According to LDA, cobalt phosphosulfide in Pmn2<sub>1</sub> (+2% strain applied along the [100] axis) has a strain energy of 4.195 meV per atom and a uniaxial stress σ (positive in tension) of 5.247 GPa.